Calculated properties

crystal	space group	case	method	remark	result	lab value
rhombohedral MnNiCu2Al4	R-3m	-	r²SCAN	-	crystal density 4.87 g/cm³; atomisation energy per atom 4.03 eV/atom; Fermi-level density of states 0.28 per eV per atom	-
LiCo2Rh	P3m1	-	r²SCAN	-	average volume per atom 12.0 Å3/atom	-
hexagonal VZn2(10-12) surface	P6/mmm	-	r2SCAN+D4	-	E_surf 1.78 J/m^2	-
Sr2GeO3	P21/c	-	PET-MAD, harmonic, on a structure that the potential relaxed and DFT didn't	-	lowest zone-center optical phonon frequency (MLIP, imaginary shown as negative) 53 cm-1; highest zone-centre mode wavenumber from an ML force field neglecting LO/TO splitting 670 cm-1; lowest vibrational wavenumber among modes that double the unit cell (machine-learned force field, negative when imaginary) 34 cm-1; most negative phonon frequency (MLIP, 0 if no imaginary modes) 0 cm-1; upper limit of the phonon spectrum predicted by an ML potential 673 cm-1; MLIP-predicted mean phonon wavenumber 262 cm-1	-
ZrReB3	Cmcm	-	r²SCAN	-	bulk modulus B_0 285 GPa	-
rhombohedral AlAsF6	R-3	-	r2SCAN+rVV10	-	bulk modulus B_0 41 GPa	-
pyroxmangite (MnSiO3)	P-1	-	r2SCAN+U	-	bulk modulus B_0 99 GPa	MnSiO3 (clinopyroxene P21/c): bulk modulus 102 GPa
trigonal AgZn3ScSe5	P3m1	-	r2SCAN+rVV10	-	computed minimum direct energy gap 1.24 eV	-
MnGaAlTe3Se	Pmn21	-	r2SCANh	-	average volume per atom 30.3 Å3/atom	-
WGaSi	P4/nmm	-	r²SCAN	-	crystal density 10.86 g/cm³; E_hull (compound itself excluded from the hull) 132 meV atom⁻¹; atomisation energy per atom 5.22 eV/atom; Fermi-level density of states 0.58 per eV per atom	-
monoclinic Ag2Be2SnS5	P2_1/c	-	r2SCAN+rVV10	-	E_f -0.63 eV/atom	-
tetragonal SrNi4B4	P4_2/n	-	r²SCAN	-	average volume per atom 10.8 Å3/atom	-
Te2S4	C2/m	light: 520, lifetime: 1, gap: HSE06, bands: semilocal, shift: -0.15	HSE06, with r2SCAN's spin-orbit correction and a shift set by hand	with an input set by hand	computed cell absorber E_g 1.93 eV	-
monoclinic CuHgO2	C2/m	start: HSE06	spin-polarised G₀W₀@HSE06 (with r2SCAN+U's spin-orbit coupling added)	-	G0W0(HSE06) quasiparticle gap including SOC 2.71 eV; conduction band edge spin splitting (HSE06+G0W0 with SOC) 0.00 eV; E(lowest empty d) − E_CBM (G₀W₀/HSE06 + SOC) 0.75 eV	-
Ti15Mo6Al7	R-3	-	GGA-PBEsol	-	maximum on-site magnetic moment 0.84 μ_B; μ_0M 0.00 T; modulus of the electron spin polarization P(E_F) 0.00 %; energy gain of the FM state over the most stable alternative spin configuration -5 meV per magnetic atom	-
CaSn(CO3)2	R-3	-	r²SCAN	-	average volume per atom 13.2 Å3/atom	-
trigonal Tl6Se2S	P31m	-	HSE06+D3	-	E_f -0.35 eV/atom	-
BiSbS3	Pnma	no spin	r2SCAN+rVV10	-	average volume per atom 25.0 Å3/atom	-
monoclinic Mg3V7Si5O20	C2/m	-	r2SCAN+U	-	E_hull (compound itself excluded from the hull) 18 meV atom⁻¹	-
trigonal Mg8VO9	P-3m1	-	r²SCAN	-	stabilisation energy of spiral magnetic order with respect to the lowest-energy collinear order 3.3 meV per magnetic atom; spin rotation per unit length along the spiral propagation direction 808 ° per nm; modulation period of the spiral spin structure 4 Å; departure from collinearity between the closest mutually rotated neighbouring moments in the spiral 60 deg	-
tetragonal Nb3NiSi2	P4_2/mmc	-	r²SCAN	-	average volume per atom 15.3 Å3/atom	-
calcite-type SrCO3	-	-	r²SCAN	-	magnetic moment per atom 0.00 μ_B/atom	-
Zn3GaN3	P-6m2	-	r²SCAN	-	magnetic moment per atom 0.00 μ_B/atom	-
In2C	P-3	-	r²SCAN	-	crystal density 6.00 g/cm³; atomisation energy per atom 4.09 eV/atom; Fermi-level density of states 0.36 per eV per atom	-
orthorhombic Cu2IrO4	Imma	-	r²SCAN	-	E_f -0.74 eV/atom	-
monoclinic Y4InN5	C2/m	-	r²SCAN	-	average volume per atom 14.3 Å3/atom	-
YNiGaS4	Pnma	-	r2SCAN+rVV10	-	maximum on-site magnetic moment 1.46 μ_B; μ_0M 0.00 T; energy gain of the FM state over the most stable alternative spin configuration -3.9 meV per magnetic atom	-
NiN2O2F4	P21/c	-	r2SCAN+rVV10	-	E_f -1.10 eV/atom	-
monoclinic Cu4HfO4	P2_1	-	r²SCAN	-	E_f -1.52 eV/atom	-
rhombohedral YAg2ScO4	R-3m	spin-paired calculation	r²SCAN	-	computed minimum direct energy gap 3.20 eV	-
cubic Hf4MnCo3	Im-3m	-	r2SCAN+rVV10	-	magnetic moment per atom 0.29 μ_B/atom	-
trigonal Zr2TiMo4Se14	P312	start: HSE06	G₀W₀@HSE06	-	smallest direct quasiparticle gap from G0W0 on top of HSE06 0.74 eV; difference between the lowest direct and fundamental band gaps (E_dir − E_g) from G₀W₀ on top of HSE06 0.03 eV	-